Calculated properties

RPBE gives an ordered substitutional alloy with Mo occupying 1/16 of the Ru sites in Ru [P6$_{3}$/mmc] (P$\bar{6}$m2 Ru$_{15}$Mo cell, zero net charge, [0001] tensile loading, transverse and shear stresses relaxed) (remark: not checked against measurements; earlier instabilities weren't tested; the pure host has one before its peak; too small to tell from the k-mesh's error) a relative change in theoretical tensile strength σ$_{th}$ vs. the pure host of -1.6 %.